DFT results

When (cyclopentadienyl)tris(dimethylamido)hafnium adsorbed on a full inhibitor layer of trimethoxy(propyl)silane (bound by Si(nPr)(OMe)3 + H* → SiC5H13O2* + CH4O; 2.5 per nm²) on amorphous HfO2 with 6.7 OH per nm² (1.19 nm² cell) is calculated with rev-vdW-DF2//r²SCAN+rVV10 (remark: not checked against measurements; one patch of a glass that a learned potential made), the molecular adsorption energy (negative if bound) is -0.61 eV. We ran rev-vdW-DF2//r²SCAN+rVV10 on methylsilane adsorbed on methylated a-SiO2 (SiOCH model) with 2.8 Si-CH3 and 1.4 OH per nm² (1.45 nm² cell) (remark: not checked against measurements; one patch of a glass that a learned potential made; the slab may have a lower form) and found that its molecular adsorption energy (negative if bound) is -0.42 eV. We ran ωB97M-V//r²SCAN+rVV10 on acetic acid adsorbed on amorphous MoO3, OH coverage 4.1 nm⁻² (native MoOx model) (1.46 nm² cell) (remark: not checked against measurements; one patch of a glass that a learned potential made) and found that its molecular adsorption energy (negative if bound) is -1.00 eV. We ran ωB97M-V//r²SCAN+rVV10 on MoO2Cl2 adsorbed on a full inhibitor layer of chlorotrimethylsilane (bound by SiMe3Cl + H* → SiC3H9* + HCl; 2.7 per nm²) on a-Al2O3 slab with 7.2 surface OH per nm² (1.11 nm² cell) (remark: not checked against measurements; one patch of a glass that a learned potential made; the slab has a lower form) and found that its molecular adsorption energy (negative if bound) is -0.63 eV. We ran rev-vdW-DF2//r²SCAN+rVV10 on Mo(CO)6 adsorbed on a full inhibitor layer of benzotriazole (bound by benzotriazole → C6H5N3*; 2.0 per nm²) on bare Mo(110) (1.54 nm² cell) (remark: not checked against measurements) and found that its molecular adsorption energy (negative if bound) is -0.50 eV. When HfI4 adsorbed on a full inhibitor layer of 3-hexyne (bound by hexyne → C6H9* + ½ H2; 2.7 per nm²), less one molecule per cell, on clean Cu(111) (1.48 nm² cell) is calculated with r²SCAN+rVV10 (remark: not checked against measurements; the inhibitors move aside, over an unknown barrier), the molecular adsorption energy (negative if bound) is -2.72 eV. When bis(tert-butylimido)bis(dimethylamido)molybdenum adsorbed on hydroxylated monoclinic ZrO2(-111), with 4.5 bridging OH per nm² (1.33 nm² cell) is calculated with optB88-vdW//r²SCAN+rVV10 (remark: not checked against measurements; includes a rearrangement of the surface), the molecular adsorption energy (negative if bound) is -2.10 eV. When Si2Cl6 adsorbed on clean W(110) (1.13 nm² cell) is calculated with optB88-vdW//r²SCAN+rVV10 (remark: not checked against measurements; a lower, reacted state exists), the molecular adsorption energy (negative if bound) is -0.69 eV. When tricarbonyl(2,3-dimethylbutadiene)ruthenium adsorbed on a full inhibitor layer of ethanol (bound by EtOH → C2H5O* + ½ H2; 6.7 per nm²), less one molecule per cell, on bare TiN(100) (1.78 nm² cell) is calculated with rev-vdW-DF2//r²SCAN+rVV10 (remark: not checked against measurements; its electronic state is in doubt), the molecular adsorption energy (negative if bound) is -0.51 eV. When tetrakis(dimethylamido)hafnium adsorbed on a full inhibitor layer of methanesulfonic acid (bound by MeSO3H + NH2* → CH3SO3* + NH3; 3.4 per nm²), less one molecule per cell, on amorphous Si3N4 with surface densities of 4.3 NH2 and 4.3 NH per nm² (1.16 nm² cell) is calculated with optB88-vdW//r²SCAN+rVV10 (remark: not checked against measurements; one patch of a glass that a learned potential made; the slab has a lower form), the molecular adsorption energy (negative if bound) is -1.21 eV. We ran rev-vdW-DF2//r²SCAN+rVV10 on tricarbonyl(trimethylenemethane)ruthenium adsorbed on a full inhibitor layer of trichloro(propyl)silane (bound by Si(nPr)Cl3 → SiC3H7Cl* + 2 Cl*; 1.3 per nm²), less one molecule per cell, on clean Ru(0001) (1.57 nm² cell) (remark: not checked against measurements) and found that its molecular adsorption energy (negative if bound) is -3.24 eV. We ran r²SCAN+rVV10 on (1,3-cyclohexadiene)(p-cymene)ruthenium adsorbed on amorphous TiO2 with 4.1 OH per nm² (1.46 nm² cell) (remark: not checked against measurements; one patch of a glass that a learned potential made) and found that its molecular adsorption energy (negative if bound) is -1.29 eV. When butanal adsorbed on OH-covered Cu2O(100) (5.6 bridging OH per nm²), a model for native Cu oxide (1.43 nm² cell) is calculated with optB88-vdW//r²SCAN+rVV10 (remark: not checked against measurements), the molecular adsorption energy (negative if bound) is -0.76 eV.